DFT results

The (11-20) surface plane of lanthanum thorium germanide (La5Th3Ge6) in No. 146 was studied in DFT (r2SCAN), where its surface energy equals 1.1 J/m^2.
KTi3N4 in P3m1 was studied in DFT (r2SCAN), where its D_calc equals 4.43 g/cm³, its cohesive energy (E_coh) equals 5.77 eV per atom and its Fermi-level density of states equals 0.28 per eV per atom.
Ni5O15Sb4 in No. 147 was studied in DFT (r2SCAN), where its net spin moment equals 0.0 μB per atom.
Within HSE06+D3, chalcopyrite GeMgP2 is found to have a calculated bandgap energy of 2.0 eV. Measurements on GeMgP2 (sphalerite, F-43m) find a band gap of 2.0 eV.
nickel niobium vanadium oxide (Ni7Nb16VO48) in No. 5 was studied in r2SCAN+U, where its volume per atom equals 11 Å3/atom.
Within DFT (r2SCAN), the (3 1 1) surface plane of Zr-Pd-Ga compound Zr6Pd16Ga7 in No. 225 is found to have a surface energy of 1.7 J/m^2.
Within r2SCANh, FrO6TaTe in No. 74 is found to have a net spin moment of 0.0 μB per atom.
The (100) surface of Rb4Nb4SbO6(B2O5)3(BO3) in P1 (another cut) was studied in DFT (r2SCAN), where its surface energy equals 0.3 J/m^2.
the Ir-Pt-Zn-Al compound IrPt5ZnAl in No. 123 was studied in DFT (r2SCAN), where its E_form equals -0.5 eV per atom.
Within r2SCAN+rVV10, HfTi4Re3Cd2 in P4mm is found to have an E_form of -0.3 eV per atom.
Within DFT (PBEsol), orthorhombic YFeO3 in Pnma is found to have a rigidity modulus of 75 GPa and a Young's modulus (Y) of 198 GPa.
Within hybrid DFT (HSE06), sodium thallium indium selenide (NaTl4In5Se10) in No. 166 is found to have a calculated E_g^dir of 1.27 eV and a calculated band gap including spin-orbit coupling of 0.58 eV.
Ba3CaMgN6Si2 in No. 9 was studied in DFT (r2SCAN), where its volume per atom equals 17 Å3/atom.
The (0 0 1) surface plane of Ni-Cu-Zn compound NiCu4Zn in No. 5 was studied in DFT (r2SCAN) (remark: on (001), with the saddle 0.31 eV below the gas), where its energy barrier for dissociating gaseous H2 on the surface (r²SCAN) equals 0 eV.
Within DFT (r2SCAN), hafnium tungsten carbide (HfWC2) in No. 166 is found to have a net spin moment of 0.0 μB per atom.
Within r2SCAN+U, ScMoO3 in R-3 is found to have an E_form of -2.9 eV per atom.
Within hybrid DFT (HSE06), Be5CN2 in I-4m2 is found to have a calculated E_g^dir of 3.54 eV.
Ge6PoS23Si6 in No. 1 was studied in r2SCANh, where its calculated E_g^dir equals 2.56 eV, its calculated band gap including spin-orbit coupling equals 2.46 eV and its decomposition energy (negative if stable) equals 30 meV/atom.
Within DFT (r2SCAN), NSi3Zr5 in No. 193 is found to have a rigidity modulus of 109 GPa and a Young's modulus (Y) of 265 GPa.
Within DFT (PBEsol), the (10-11) surface plane of barium palladium oxide (Ba9Pd6O2) in No. 148 is found to have a surface energy of 0.5 J/m^2.
Within DFT (r2SCAN), α-AlLiO2 is found to have a m*_DOS,e of 0.54 m_0, a density of states effective mass of holes m_dh of 7.71 m_0, a closest approach in energy of the next band to the lowest conduction band in the vicinity of the CBM of 1.89 eV, a smallest principal value of the conduction-band effective mass tensor of 0.47 m_0, a m*_e along the heaviest axis of 0.72 m_0 and an energy separation between the CBM and the opposite-spin conduction band edge of 0.00 eV.
A neutral Ti vacancy in Ti25Pd27Sn26 in R3 (Ti-rich) was studied in DFT (r2SCAN), where its E_form equals 2.7 eV.
Ge3S2Se in No. 12 was studied in hybrid DFT (HSE06), where its calculated bandgap energy equals 0.3 eV.
Within DFT (r2SCAN), yttrium platinum germanide (Y3Pt4Ge6) in No. 11 is found to have a D_calc of 9.96 g/cm³, a decomposition energy (negative if stable) of 0 meV/atom, a cohesive energy (E_coh) of 5.43 eV per atom and a Fermi-level density of states of 0.34 per eV per atom.